First-principles data

Au4Al [I4/m] was studied in DFT-LDA, where its formation energy from the elements equals -0.25 eV/atom.

NbTiSb [P4/nmm] was studied in hybrid DFT (HSE06), where its formation energy from the elements equals -0.35 eV/atom.

Within SCAN, Ra2Mg4Se3S3 [C2] (remark: doubtful: it includes the strain energy of another functional's geometry) is found to have a formation energy from the elements of -1.78 eV/atom.

Within SevenNet-0 (machine-learned potential), Rb2CdO2 [Ibam] (remark: without LO-TO splitting) is found to have an ω_max(Γ) of 381 1/cm.

Within hybrid DFT (HSE06), WN [P63mc] is found to have a density of states N(E) averaged over approximately EF ± 0.4 eV of 0.275 states/eV per atom.

Within hybrid DFT (HSE06), CdZn2SeTe2 [I-4m2] is found to have a unit-cell parameter a of 4.331 Å, a lattice parameter c of 18.49 Å, a ρ of 5.529 g/cm³, a mean nearest-neighbor separation of 2.618 Å and an average distance from Cd to its 4 nearest neighbors of 2.802 Å.

Within hybrid DFT (HSE06), In2ZrF6 [P-3m1] (-3.6% (0001) biaxial strain) is found to have a calculated band gap of 3.74 eV.

SrMgS2O8 [P-3m1] was studied in DFT (r2SCAN) (remark: doubtful), where its reciprocal of the direction-averaged inverse hole effective mass equals 2.375 m0.

In3Al2P3As2 [Imm2] (+1% biaxial strain in the (001) plane) was studied in r²SCANh, where its calculated band gap equals 1.73 eV.

Within DD-r²SCANH, Al6P5As [C222] (+2.4% [010] uniaxial strain, lateral dimensions fixed) is found to have a calculated minimum direct band gap of 2.378 eV.

CaAg2GeS4 [I222] was studied in DFT (r2SCAN), where its cell volume per atom equals 21.9 Å3/atom.

ordered CdS0.5Se0.5 [R3m] was studied in PET-MAD-S 1.6 (machine-learned potential), where its cell volume per atom equals 27.0 Å3/atom.

ordered Ba0.5Ca0.5Si2 [P-3m1] was studied in DFT (PBEsol), where its ρλ perpendicular to the c-axis equals 21.37 10⁻¹⁶ Ω m², its product of resistivity and electron mean free path along the c direction equals 38.20 10⁻¹⁶ Ω m², its Voigt-Reuss-Hill Poisson ratio ν_VRH equals 0.238, its longitudinal wave speed cL in a polycrystal equals 5.586 km s⁻¹, its vt (polycrystal) equals 3.274 km s⁻¹ and its Debye temperature ΘD from the average sound velocity equals 383.3 K.

Within DFT (r2SCAN), EuTi2Ir2 [I4/mmm] (keeping the CaTi2Ir2 lattice) is found to have a total magnetic moment per atom of 1.48 Bohr magnetons per atom.

Within DFT-LDA, In2Al2PSb2As [C2] is found to have a cell volume per atom of 26.9 Å3/atom.

Experiment gives unstrained ZnTiO3 (R-3) a band gap of 3.06 eV. Within M11, ZnTiO3 [Pnma] (on the lattice of ZnZrO3) (remark: doubtful: a control may not isolate what it is meant to, or may not be quite as described) is found to have a calculated band gap of 9.08 eV.

As measured, Se (P3121) has a band gap of 1.8 eV (0 K). Se [P42/mnm] was studied in HSE06+D3(BJ), where its calculated band gap equals 0.00 eV.

GaAl3N3P [Cm] was studied in DFT (r2SCAN) (remark: doubtful: the gap is so narrow that the bands may be crossed or inverted), where its calculated minimum direct band gap equals 0.172 eV.

Ni3N [P6322] was studied in AM05 (remark: without LO-TO splitting), where its ω_max(Γ) equals 649 1/cm.

Within DFT (PBEsol), InGa4N4Sb [Cm] is found to have a cell volume per atom of 14.6 Å3/atom.

Within HSE06+D3(BJ), Sb4Se4TeS [P2/m] (-0.5% (001) biaxial strain) is found to have a calculated band gap of 0.16 eV.

C6H4ClNO2 [P1] (at 1 GPa) was studied in HSE06+D3(BJ), where its lowest zone-center optical phonon frequency (negative if imaginary) equals 69.13 1/cm.

Within DFT (r2SCAN), WRuIr2 [I4/mmm] is found to have a room-temperature resistivity of 17.0 μΩ cm.

Ta4Cu2Ni [Cmmm] was studied in DFT (PBEsol), where its cell volume per atom equals 14.7 Å3/atom.

Sr2MnSO6 [Fm-3m] was studied in DFT (PBEsol) (remark: not the ground state), where its Debye temperature ΘD from the average sound velocity equals 580.2 K.

Within DFT (PBEsol), In7PSb6 [I-4m2] is found to have a lowest zone-center optical phonon frequency (negative if imaginary) of 27.62 1/cm, a lattice thermal conductivity (κxx + κyy + κzz)/3 at 300 K of 7.348 W/(m·K), a κL (⊥ c, 300 K) of 8.408 W/(m·K) and an orientation-averaged phonon thermal conductivity at 300 K for isotopically pure material of 7.377 W/(m·K).

K2InGaH4 [Amm2] was studied in DFT-LDA, where its cell volume per atom equals 18.0 Å3/atom.

Nb2AuB2 [Cmmm] was studied in MS0, where its calculated band gap equals 0.00 eV.

Within DFT (PBEsol), Pb2Cd2S3Te [Pm] (+3% uniaxial strain along [010]) (remark: without LO-TO splitting) is found to have an ω_max(Γ) of 289 1/cm.

V4WFe [Cmmm] was studied in AM05, where its density of states N(E) averaged over approximately EF ± 0.2 eV equals 0.546 states/eV per atom.

TaW4 [R-3m] (+1% (11-20) biaxial strain) was studied in DFT (PBEsol), where its cell volume per atom equals 16.2 Å3/atom.

Ba3Ca3Bi2SbH3 [R32] (P = 4 GPa) was studied in HSE03 (remark: without LO-TO splitting), where its ω_max(Γ) equals 1001 1/cm.